Formula & Space group & Functional & Remark & Result \\
\hline
SnCdK$_2$O$_4$ & I-4, no. 82 & r2SCAN+D3(BJ)-ATM & without LO-TO splitting & highest optical phonon frequency at Γ 672 cm-1 \\
RuPdZn2 & P4/mmm & DFT-HSE06 & - & calculated E$_g$ 0.00 eV \\